Simulation summary

compound; system; method; remark; result
Pca2₁ HfO2; -2% biaxially strained (001) film, homogeneous polarization reversal along the T-phase path; GGA-PBEsol; "the same calculation in r2SCAN+rVV10 missed its lab check; real films switch at far lower fields"; "forward-switching intrinsic Ec, from the steepest gradient of the energy–polarization path 19.3 MV/cm; backward intrinsic coercive field (maximum-slope estimate from the switching path) 19.2 MV/cm"
amorphous In-Ga-Zn oxide (In:Ga:Zn = 4:1:1); Zn atom (bonded to 4 O at 1.96 to 2.08 Å), defect-free, quenched sample 3; LAK on r2SCAN geometries; "such values missed their lab check; a learned potential made the glass; the sign means little, as η is near 1"; zinc-67 quadrupolar coupling C_Q 13.1 MHz
W native oxide, modeled as a-WO3 with 4.1 OH/nm²; "reaction [C4H9S]* + MoCl5 → Cl* + [C4H9S]MoCl4 at a full inhibitor layer of butanethiol (bound by BuSH + OH* → C4H9S* + H2O; 4.1 per nm²), cell footprint 1.46 nm², gas pressure set to 10 Pa"; transition-state theory on HSE06-D3(BJ)//r2SCAN+rVV10; "not checked against measurements; a lower path may exist; a structure isn't fully relaxed; an unconfirmed saddle; one patch of a glass that a learned potential made; other bonds change too; with estimated vibrations"; "log₁₀ of the net reaction rate per surface site (s⁻¹) at 250 °C, side reactions ignored -3.7; log₁₀ of the net reaction rate per surface site (s⁻¹) at 400 °C, side reactions ignored -3.0; log₁₀ of the net reaction rate per surface site (s⁻¹) at 550 °C, side reactions ignored -2.5"
pristine Ru(0001); "reaction Hf(NO3)4 → HfN4O12* (with its ring open) at a full inhibitor layer of acetic acid (bound by AcOH → C2H3O2* + ½ H2; 7.6 per nm²), less one molecule per cell,, cell footprint 1.57 nm², gas pressure set to 10 Pa"; transition-state theory on rev-vdW-DF2//r2SCAN+rVV10; "not checked against measurements; from a constrained structure, not a true saddle; the adsorbed precursor is ionized, so this holds only at about one per cell; the top may be a constrained point on the way into the layer; with estimated vibrations"; "log₁₀ of the net reaction rate per surface site (s⁻¹) at 150 °C, side reactions ignored -1.5; log₁₀ of the net reaction rate per surface site (s⁻¹) at 250 °C, side reactions ignored -1.5; log₁₀ of the net reaction rate per surface site (s⁻¹) at 350 °C, side reactions ignored -1.6"